1. surface reaction CHNH₂_ads → CHNH_ads + H_ads on single-crystal Mo(110): harmonic transition-state theory on optB88-vdW//rev-vdW-DF2 (remark: the same calculation in rev-vdW-DF2 missed its lab check on barriers) log10 of the forward rate coefficient in s⁻¹ at 200 °C 6.8, log10 of the forward rate coefficient in s⁻¹ at 300 °C 8.0, log10 of the forward rate coefficient in s⁻¹ at 400 °C 8.8, log10 kb (s⁻¹ per site, unit coverages) at 300 °C -3.1
2. Cr(CO)₆ adsorption complex on clean Rh(111), molecular adsorption, coverage 1.01 nm⁻²: vdW-DF2 (remark: the same calculation in r2SCAN+rVV10 missed its lab check; at best metastable, as a reacted form is lower in r2SCAN+rVV10) E_ads (negative for stable adsorption) -0.39 eV
3. InGaZnO₄ in the amorphous phase, O atom (neighbours Ga at 1.86 Å (which has 3 O), In at 2.18 Å (5 O), In at 2.19 Å (5 O); 3.08 Å from the defect) at an O vacancy (charge +1; the missing O was bonded to 1 In, 1 Ga and 1 Zn; nearest metals Ga at 1.7 Å, Zn at 2.1 Å, In at 2.4 Å, Zn at 3.0 Å and Ga at 3.5 Å): LAK on r2SCAN geometries (remark: not checked against measurements; a learned potential made the glass; this form is never the stable one in HSE06) ¹⁷O isotropic hyperfine coupling constant -57.1 MHz, ¹⁷O hyperfine tensor eigenvalue closest to zero -46.0 MHz, ¹⁷O HFC tensor principal value of intermediate magnitude -46.4 MHz, principal ¹⁷O HFCC (largest in magnitude) -79.1 MHz
4. surface-bound Al(N(CH₃)₂)Cl on the (110) facet of Al₃Ta terminated by aluminum atoms: r2SCAN+rVV10//rev-vdW-DF2 (remark: the same calculation in rev-vdW-DF2 missed its lab check) formation energy with Al(s), CH₄(g), NH₃(g), HCl(g) and H₂(g) as reference species -1.05 eV
5. amorphous SiO₂ surface with an OH density of 4.1 nm⁻², Mo(CO)6 adsorbed on a full inhibitor layer of bis(dimethylamino)dimethylsilane (bound by SiMe2(NMe2)2 + H* → SiC4H12N* + C2H7N; 2.1 per nm²), less one molecule per cell,, surface cell area 1.45 nm²: transition-state theory on ωB97M-V//r2SCAN+rVV10 (remark: not checked against measurements; one patch of a glass that a learned potential made; the reference layer relaxed to a lower form; the slab has a lower form; with estimated vibrations) Arrhenius Ea for molecular desorption at 250 °C 0.54 eV, log10 k_des (k_des in s⁻¹) for desorption of the intact molecule at 150 °C 10.0, log10 k_des (k_des in s⁻¹) for desorption of the intact molecule at 250 °C 11.2, log10 k_des (k_des in s⁻¹) for desorption of the intact molecule at 350 °C 12.0
6. monolayer h-BN, etch step F2(g) → F (near the surface, with no covalent bond to it) + F (on 1 B) (F2 breaking its F-F bond), 1.35 nm² cell: HSE06-D3(BJ)//r2SCAN+rVV10 (remark: not checked against measurements; a spin crossing wasn't calculated) activation energy Ea with respect to the adsorbed reactant state 0.35 eV, ETS (relative to separated reactants) 0.45 eV, overall activation barrier ΔE‡ (largest uphill difference between any state and a subsequent one) 0.45 eV
7. ZrO₂:Te (Pca2₁, Te on 3.12% of cation sites), zero stress, one Zr₃₁TeO₆₄ special quasirandom structure (SQS): PBEsol mean strain-clamped static permittivity, electronic plus ionic 27.1, ε11^S (static, a = long axis) 24.0, εb at fixed strain (static) 29.8, static dielectric constant along the polar c axis at fixed strain 27.5
8. AlN glass, reaction Al-N + H2 → Al-H + H-N of one molecule with one Al-N bond, one representative bond of length 1.97 Å between the attacked Al (bound to 4 N) and the departing N (bound to 4 Al, at 89°, 107° and 112° to the bond): r2SCAN+rVV10 (remark: a learned potential made the glass) calculated supercell bandgap at the Γ point prior to insertion of the molecule 2.61 eV, calculated Γ-point electronic gap of the cell in the initial state (molecule in place, not yet reacted) 2.69 eV, calculated Eg(Γ) of the product cell 2.72 eV
9. hydroxylated m-HfO₂(1̄11) slab with 2.3 singly coordinated and 2.3 bridge-bonded OH groups per nm² of surface, Cl atom (in ClF, which has no bond to the surface; bonded to F) of reacted ClF3 (split into ClF2 (on Hf) and F (on Hf)), θ = 0.76 nm⁻²: r2SCAN+rVV10 (remark: other products may be lower) Cl–F bond length 1.70 Å, height relative to the topmost heavy atom of the surface before adsorption 1.3 Å
10. reaction Si(CH3)3(N(C(CH3)(NCH3))(CH3))* → Si(CH3)2(N(C(CH3)(NCH3))(CH3))* + CH3* on Ru(0001): RPBE//rev-vdW-DF2 (remark: not checked against measurements) reaction energy for separately adsorbed reactants and products -1.01 eV
11. surface reaction ScHCl₂(ads) + H(ads) → ScCl₂(ads) + H₂(ads) on Al/Sc-terminated Al₃Sc(111): rev-vdW-DF2 (remark: this method puts whole depositions too far uphill) reaction energy for separately adsorbed reactants and products 0.48 eV
12. rock salt GaN with Zn on 12.5% of the cation sites and Si on 12.5% of the cation sites, stress-free, one quasi-random Ga36Zn6Si6N48 cell: r2SCAN+rVV10 volume per cation 18.41 Å³
13. OH/fluorinated β-Ga₂O₃(010) (F_t 2.9 nm⁻², F_br 8.7 nm⁻²), molecular adsorption, coverage 0.73 nm⁻²: r2SCAN+rVV10 (remark: the surface is metastable, as it has a lower form) Bader net charge on the adsorbed molecule or its fragments 0.05 e, shift in the local vacuum level above the surface upon adsorption -0.18 eV, size of the Hirshfeld-partitioned spin moment on the adsorbed species 0.93 Bohr magnetons
14. CaMgSi₂O₆ glass, reaction Si-O + H2O → Si-OH + H-O of one molecule with one Si-O bond, lowest value found among bonds of this type: PBE0-D3(BJ) on r2SCAN+rVV10 geometries (remark: barely checked against measurements; a learned potential made the glass; probably about 0.2 eV too low, to judge by coupled cluster on molecules; the search is unsure in glasses with a metal) E(TS) − E(free molecule) − E(empty glass) -0.13 eV
15. free-standing (101) slab of polar orthorhombic (Pca21) ZrO₂ with 8 cation layers, c as polar axis, positive polar surface functionalized with OH⁻ and negative one with H⁺, areal density 2 per 37 Å² each: r2SCAN on r2SCAN+rVV10 geometries (remark: not checked against measurements; it may have no barrier to the lower form; sensitive to the arrangement of H; only metastable) vacuum level offset ΔE_vac (positive polar face minus negative polar face) 0.25 eV
16. wurtzite Al0.75Sc0.25N with Ca on 2.08% of the cation sites and Zr on 2.08% of the cation sites, stress-free, one quasi-random Al34Sc12ZrCaN48 cell: PBEsol stiffened longitudinal acoustic velocity along c 8.80 km s⁻¹
17. amorphous Ga-Zn oxide (Ga:Zn = 1:1), O atom (bonded to 2 Ga and 1 Zn; 3.51 Å from the defect) at an O vacancy holding two H (charge +2; as one H on metal and a hydroxyl; the missing O was bonded to 2 Ga and 1 Zn; nearest metals Ga at 1.7 Å, Ga at 2.1 Å, Zn at 2.2 Å, Zn at 3.3 Å and Zn at 3.5 Å): r2SCAN (remark: not checked against measurements; a learned potential made the glass; without the cell's charged background, about 0.2 eV higher per unit of positive charge; with the core hole its sign may differ) ΔEB(O 1s, initial state) with respect to the pristine-film O average -0.63 eV, initial-state O 1s core-level shift (CLS) from the same atom's binding energy in the pristine structure -0.36 eV
18. a-In–Ga–Zn–O with cation ratio In:Ga:Zn = 2:1:3, Zn atom (bonded to 4 O; 3.08 Å from the defect) at an O vacancy (charge +2; the missing O was bonded to 1 In, 1 Ga and 2 Zn; nearest metals Zn at 1.8 Å, In at 2.1 Å, Zn at 2.5 Å, Ga at 2.7 Å and Zn at 3.1 Å): LAK on r2SCAN geometries (remark: such values missed their lab check; a learned potential made the glass; includes a lasting rearrangement of the glass) C_Q(⁶⁷Zn) 20.9 MHz
19. CH₃NHC* on Si-terminated CoSi₂(111): optB88-vdW//rev-vdW-DF2 (remark: the same calculation in rev-vdW-DF2 missed its lab check) formation energy E_f with respect to gaseous CH₄, NH₃ and H₂ 2.29 eV
20. Sr/Ti co-substituted wurtzite AlN with cation-site fractions of 8.33% Sr and 8.33% Ti, cell and ions relaxed to zero stress, one Al₄₀Sr₄Ti₄N₄₈ SQS cell, single ferroelectric domain: HSE06 (remark: the same calculation in r2SCAN+rVV10 missed its lab check) d33 7.0 pm/V, d31 -2.8 pm/V, d15 -3.5 pm/V, d33,f (clamped film, along c) 4.95 pm/V
21. freestanding (111)-oriented monoclinic Hf₀.₅Zr₀.₅O₂ (P21/c) thin film with a thickness of 8 cation layers, Hf and Zr occupying alternate planes, relaxed in-plane cell vectors, as-cleaved areas used, adsorbate-free: LDA on r2SCAN+rVV10 geometries (remark: not checked against measurements) surface energy (mean of both faces) 1.50 J/m2, E_rel (reference: bulk monoclinic P21/c) 286.0 meV per cation, magnitude of the vacuum-level offset between the two faces 0.03 eV
22. a-In–Ga–Zn–O with cation ratio In:Ga:Zn = 1:1:4, O atom (bonded to 1 In and 3 Zn; 2.54 Å from the defect) at interstitial H (charge -1; as H on metal; nearest metals Zn at 1.7 Å, In at 2.0 Å, Zn at 2.4 Å, Zn at 3.1 Å and Ga at 3.3 Å): r2SCAN (remark: such values missed their lab check; a learned potential made the glass; usually not the lowest form at this charge) ¹⁷O NMR quadrupolar coupling parameter C_Q 2.44 MHz, asymmetry parameter η of the electric field gradient tensor 0.69
23. β-Si3N4(0001) with 6.0 NH2 and 6.0 NH per nm², etch step (*N)2(*NH)Si(SH) + HF(g) → (*N)2SiF(SH) + *NH2 (HF breaking the Si-N back bond (to *NH)), 1.50 nm² cell: HSE06-D3(BJ)//r2SCAN+rVV10 (remark: not checked against measurements) pre-reaction adsorption energy (negative = favorable) -0.68 eV, energy of reaction (infinitely separated reactants to product) 1.43 eV
24. hydrogen loss from adsorbed N₂H₄ (N₂H₄* → NH₂NH* + H*) on the Ir(111) slab carrying 1.9 preadsorbed C5H4Me groups per nm², supercell area of 1.61 nm²: harmonic transition-state theory on rev-vdW-DF2 (remark: this method missed its lab check on clean surfaces' barriers; any barrier to entering the layer is left out) log10 of the unblocked reaction probability per gas-surface encounter at 300 °C (no blocking by the layer) -0.1